First-principles data

Formula & Space group & Case & Functional & Remark & Result \\
\hline
β-Ga2O3 & - & Ti-vacancy pair (Ti_Ga–Va_Ga), charge 0, spin 1, on the Ga site with 4 O at a mean 1.84 Å and the Ga site with 4 O at a mean 1.84 Å, about C2h symmetry, nucleus: Ga with 6 O at 1.92 to 2.08 Å, 1.98 Å from the atom with the most spin, mean of 4 alike & HSE06 & - & quadrupole coupling eQVzz/h of ⁶⁹Ga 11.9 MHz; field-gradient asymmetry η 0.18; net spin on the atom (in its Voronoi cell) -0.006 electrons; net s spin on the atom (in its PAW sphere) -0.005 electrons; net p spin on the atom (in its PAW sphere) -0.007 electrons; net d spin on the atom (in its PAW sphere) 0.002 electrons \\
SiF2I(ads) → SiF2(ads) + I(ads) on hexagonal MoSi2(10-11) (Si termination) & - & - & optB88-vdW//rev-vdW-DF2 & the same calculation in rev-vdW-DF2 missed its lab check; the surface itself rearranges & activation barrier from the adsorbed reactant 0.31 eV \\
Fe adatom on a free-standing 1T-PtS2 monolayer containing a single top-layer S vacancy & - & adsorption site on approach from below & r2SCAN+rVV10 & this method missed its lab check & height above the sheet's mid-plane -2.14 Å \\
InGaZnO4 with an amorphous structure & - & O atom (neighbours In at 2.10 Å (which has 5 O), In at 2.13 Å (5 O), In at 2.18 Å (6 O); 2.51 Å from the defect) at interstitial H (charge -1; as H on metal; nearest metals Zn at 1.7 Å, Zn at 1.7 Å, Ga at 2.2 Å, In at 2.8 Å and In at 3.0 Å) & r2SCAN ΔSCF & not checked against measurements; a learned potential made the glass; usually not the lowest form at this charge; without the cell's charged background, about 0.2 eV higher per unit of positive charge & core-level O 1s binding-energy shift (relative to its element's mean in the defect-free film) -1.22 eV \\
P63mc 4H-SiC with 2.78% As occupancy of the C sublattice (1.3×10²¹ cm⁻³) & - & charge-neutral periodic doping, hexagonal site bonded to 4 silicon atoms, cell fixed to the undoped r2SCAN lattice, dopant site symmetry 3m, no spin-orbit interaction & LAK on r2SCAN geometries & not checked against measurements; another form is close in energy, and other methods may prefer it & shift on doping of the lowest level into which the conduction band edge splits -0.213 eV; spectral weight of the lowest level into which the conduction band edge splits 81 %; shift on doping of the second-lowest level into which the conduction band edge splits -0.007 eV; spectral weight of the second-lowest level into which the conduction band edge splits 14 % \\
cubic C & Fd-3m, no. 227 & Frank partial bounding an intrinsic stacking fault, Burgers vector 1/3⟨111⟩, line along ⟨110⟩, fault plane (111), core structure: 5/7 ring, with every atom fourfold, dipole array with cores 11 Å apart & r2SCAN & the same calculation in HSE06 missed its lab check & highest filled level above the bulk valence band (with a bulk gap of 4.38 eV) 0.13 eV; lowest empty level above the bulk valence band (with a bulk gap of 4.38 eV) 3.75 eV \\
(0001)-oriented β-Si3N4 with 6.0 NH2 and 6.0 NH surface species per nm² & - & band of the antisymmetric N-H stretch of weakly hydrogen-bonded NH2 bonded to Si (2 modes per cell) at the reacting site before the step N-H* + SiMe3Cl → N-SiMe2Cl* + CH4, computational cell 1.5 nm² in area & r2SCAN+rVV10 & such values missed their lab check in r2SCAN+rVV10; rough for a hydrogen-bonded group & anharmonic wavenumber (Morse estimate) 3441 cm-1 \\
amorphous In-Ga-O with In:Ga = 1:2 & - & O atom (bonded to 1 In and 2 Ga; 3.30 Å from the defect) at an O vacancy (charge +2; the missing O was bonded to 4 Ga; nearest metals Ga at 2.1 Å, Ga at 2.1 Å, Ga at 2.1 Å, Ga at 2.2 Å and Ga at 3.3 Å) & r2SCAN & not checked against measurements; a learned potential made the glass; without the cell's charged background, about 0.2 eV higher per unit of positive charge; with the core hole its sign may differ & initial-state O 1s binding-energy shift (relative to its element's mean in the defect-free film) -0.31 eV; initial-state O 1s binding-energy shift (relative to the same atom without the defect) -0.14 eV \\
CF4 on the bare (111) surface of bixbyite In2O3 & - & intact molecule, surface coverage 0.56 nm^-2 & r2SCAN+rVV10 & - & net Bader charge on the adsorbate -0.03 e; vacuum level shift on adsorption -0.18 eV \\
H-terminated Si0.5Ge0.5(100)-(2×1) surface with one H per dimer atom & - & etch step H(g) → H (on its neighbour Si), with the surface's Ge-Si parted (the first reaction of H• near the Ge-Si back bond of (*Si)2GeH2; once the site has reacted with 1 H2), at a site where one Si atom starts bonded to Si at 2.36, Ge at 2.38, Ge at 2.39, Ge at 2.40 Å, 1.22 nm² cell & r2SCAN+rVV10 & this method missed its lab check on barriers; another bond may react more easily; no saddle was found; one random arrangement of the alloy; semilocal DFT tends to lower or remove radicals' barriers & activation barrier (from the start of the path) 0.00 eV \\
layered hexagonal phase of Al0.83Sc0.17N with an indium cation fraction of 16.7%, constrained to stay flat & - & zero pressure, one Al32Sc8In8N48 SQS & r2SCAN & not checked against measurements & energy relative to the wurtzite phase 227.4 meV per formula unit \\
theta-TaN & - & Al at the Ta position (Al_Ta) & r2SCAN & not checked against measurements & lowest principal value of the elastic dipole (positive if it expands the crystal) -4.4 eV; middle principal value of the elastic dipole (positive if it expands the crystal) -4.4 eV; highest principal value of the elastic dipole (positive if it expands the crystal) -4.1 eV \\
a-HfO2 with a surface OH coverage of 6.7 per nm² & - & reaction [C4H4N]* + HfCl4 → Cl* + [C4H4N]HfCl3 at a full inhibitor layer of pyrrole (bound by pyrrole + OH* → C4H4N* + H2O; 3.3 per nm²), 1.19 nm² of surface per supercell & ωB97M-V//r2SCAN+rVV10 & not checked against measurements; in the adsorbed product the ligand only bridges to the surface; one patch of a glass that a learned potential made; other bonds change too & reaction energy (from the separated reactants to the adsorbed products) -1.11 eV \\
gas-phase dissociative ionization e⁻ + MoCp2Cl → MoCp2 + Cl⁺ + 2 e⁻ & - & - & ωB97M-V//ωB97X-D3(BJ) & not checked against measurements & thermochemical threshold energy at 0 K 16.48 eV \\
K adatom on free-standing monolayer GaS & - & - & HSE06 & such sites, shapes and spins missed their lab check & net spin moment (charge +1) 0.0 μB; distance from the K atom to its nearest neighbour, S (charge +1) 3.28 Å; height of the K atom above the sheet's outer atomic plane (charge +1) 2.54 Å; Bader charge of the K atom (charge +1) 0.92 e; net spin moment (charge 0) 1 μB; distance from the K atom to its nearest neighbour, S (charge 0) 3.12 Å \\
the Σ49 (9-14)[11-2] symmetric tilt grain boundary in bcc W & - & - & PBEsol & not checked against measurements & work of separation 5.27 J/m² \\
hafnon (HfSiO4) & - & vacant Si site (Va_Si), total magnetization (μB): 2 for q = 0, 1 for q = -1 & HISS & the same atoms are lower as another defect; such barriers missed their lab check, and real ones can be far lower & Marcus capture barrier (electron capture at charge 0) 2.09 eV; Marcus capture barrier (hole capture at charge -1) 0.21 eV \\
CoSi2 & Fm-3m & fluorite-type structure, in shear on (001) along [110], other stresses relaxed & r2SCAN & - & strain energy (at 1.4% shear strain) 0.8 meV/atom; strain energy (at 3.5% shear strain) 4.8 meV/atom; strain energy (at 7% shear strain) 19.2 meV/atom; strain energy (at 10.5% shear strain) 41.4 meV/atom \\
dissociative electron capture by gaseous AuCl2 to give AuCl + Cl⁻ & - & - & CCSD(T)//ωB97X-D3(BJ) & not checked against measurements & thermochemical threshold energy at 0 K -1.17 eV \\
C3H5NO3²⁻ in water & - & singlet; ligand, in any protonation state: L-serinate & B3LYP-D4/C-PCM with 12 explicit outer waters & - & mean number of hydrogen bonds donated to the outer waters 0.0; mean number of hydrogen bonds accepted from the outer waters 8.3 \\
loss of one H atom from adsorbed CH2CHCH to the Al/Co-terminated CoAl(110) surface, leaving CHCHCH* and H* & - & - & harmonic transition-state theory on RPBE//rev-vdW-DF2 & - & log10 of the forward rate constant in s⁻¹ (200 °C) 8.2; log10 of the forward rate constant in s⁻¹ (300 °C) 9.0; log10 of the forward rate constant in s⁻¹ (400 °C) 9.6; log10 of the backward rate constant in s⁻¹ (300 °C, per site at unit coverages) 8.3 \\
cubic Ta & Im-3m, no. 229 & surface step with line direction [1-11] on the (110) plane, no reconstruction, monolayer-high, from the (4 3 -1) vicinal surface with 9.4 Å wide terraces & LDA on rescaled PBEsol geometries & such dipoles came out smaller than the few measured ones & step dipole moment per period (positive if it lowers the work function) 0.317 D \\
gaseous XeF3⁺ & - & singlet, cation of: xenon trifluoride & ωB97X-D3(BJ) & - & zero-point energy 0.176 eV \\
gaseous Al(vinyl)Cl2 & - & name: dichloro(vinyl)aluminium & ωB97M-V without VV10//ωB97X-D3(BJ) & not checked against measurements & mean static electronic polarizability 11.3 Å³ \\